Simulation summary

LaKSeTe (space group R3m) by WC → calculated min. direct gap 2.176 eV
Cl2 Cr1 F1 (space group Immm) by DFT-HSE06 → magnetization M 0.75 μB/atom
TiNiCo2 (space group P4/mmm), at 2.5 GPa by PBEsol+SOC → magnetization M 0.40 μB/atom
Ca2BiSbO6 (space group R-3) by DFT-HSE06 → calculated electronic band gap 3.71 eV
ZrNbSi2Bi2 (space group P4mm) by PBEsol+DMFT → largest long-lived d-shell local moment in the paramagnetic state 0.086 μB, largest instantaneous d-shell magnetic moment 1.742 μB, quasiparticle mass enhancement 1/Z 1.041
Bi4Sc4Se8TeS3 (space group Pm), on the lattice of Bi4As4Se8TeS3 by rev-vdW-DF2 → hole conductivity effective mass (directional harmonic mean) 0.376 m₀
In1 Sb2 Sn1 (space group P4/mmm), (001) biaxial strain, ε = -3% by DFT-HSE06 (remark: doubtful) → energy relative to the unstrained structure 29.18 meV atom⁻¹
krypton (space group P63/mmc) by rVV10 → bulk modulus B_0 6 GPa; vs experiment: Kr (fcc, Fm-3m): bulk modulus = 3.5 GPa
Hf4InGaN2 (space group P-6m2) by optB88-vdW → average DOS within approximately ±0.2 eV of the Fermi level 0.303 states/eV per atom
BaNi4InO7 (barium nickel indium oxide) (space group F-43m), FM configuration by DFT-PBEsol → magnetization M 0.69 μB/atom
Mg4Pd6SnPb intermetallic (space group C2/m) by DFT-PBEsol → volume 16.5 Å³ per atom
In2PSb (space group P-4m2), at 4.5 GPa by DFT-r2SCAN → average DOS within approximately ±0.2 eV of the Fermi level 0.353 states/eV per atom, mean carrier speed at the Fermi energy 10.65 10⁵ m/s
PtCo2Ni2Si10 (platinum cobalt nickel silicide) (space group R3m) by MACE-MPA-0 (machine-learned potential) → volume 13.8 Å³ per atom
Ca2Pt4AgSb3 (space group P-4m2) by DFT-PBEsol → lowest optical phonon frequency at Γ (imaginary shown as negative) -50.41 1/cm
Ag2 Ge1 Ni1 Se4 (space group I-4), magnetic ordering: ferromagnetic by DFT-PBEsol → a 5.761 angstrom, c-axis lattice parameter 11.07 angstrom, mass density 5.990 g/cc, mean nearest-neighbour distance 2.375 angstrom
Hf2ZrCo3 intermetallic (space group P4/mmm) by HSEsol → calculated electronic band gap 0.00 eV